{"compound": "ScPd3Au3", "space_group": "R-3", "system": "(0001) surface, 9.3 Å film", "method": "LDA", "remark": "doubtful: it includes the strain energy of another functional's geometry", "surface energy per unit area [J/m²]": 1.62}
{"compound": "ZrSiP₂", "space_group": "#6", "system": "tin at the silicon position, 25% Sn substitution", "method": "r2SCAN-L", "DOS near E_F (about ±0.4 eV) [states/eV per atom]": 0.081}